First-principles data

Within RPBE//rev-vdW-DF2, the SiH$_{3}$Cl* → SiH$_{3}$* + Cl* elementary reaction on Si-terminated PtSi ((011) facet, axes b < a < c) with an Pt precoverage of 17.7 per nm² (slab area 1.58 × 10⁻¹⁴ cm² per cell) (remark: a bond is so stretched that an adsorbate may be little more than its pieces; the path may rise further; only an estimate, as no saddle converged; further bonds break past the saddle) is found to have an E$_{a}$,rev (from separately adsorbed products) of 1.18 eV. A Pt-for-Al substitution in cubic AlOs (space group Pm$\bar{3}$m) (element-rich limits at μ$_{i}$ = μ$_{i}$(pure element) or where a vacancy formation energy reaches zero, other compounds neglected) was studied in optB86b-vdW on r2SCAN geometries (remark: not checked against measurements), where its dissolution energy of Pt from bulk Pt (Os-rich) equals 0.97 eV and its dissolution energy of Pt from bulk Pt (Al-rich) equals 1.71 eV. Within r2SCAN+rVV10, the band of the bend of OH bonded to Hf and In (the lower in wavenumber of 2 such; one mode per cell) at the reacting site after the step O-HfCl3* + H2O → O-HfCl2(OH)* + HCl (earlier: HfCl4 binds at O-H and loses Cl as HCl) on a-InGaZnO$_{4}$ with 6.9 surface OH sites per nm² (computational cell 1.2 nm² in area) (remark: not checked against measurements; one small patch, and a learned potential made the glass; other bonds also changed, which the equation doesn't show; the product may have lower forms; less sure, as it couples to atoms that were held) is found to have an absolute IR intensity A per cell (E-field perpendicular to the surface) of 1.8 km/mol. Within r2SCAN-D4//ωB97X-D3(BJ), the product complex of the gas-phase protolysis Al(CH3CH(CH3)O)(CH3)2 + CH3C(O)OH → Al(CH3C(O)O)(CH3)2 + CH3CH(CH3)OH (calculated as a singlet) (remark: not checked against measurements) is found to have an enthalpy at 298 K with respect to the infinitely separated reactants of -162.1 kJ mol⁻¹.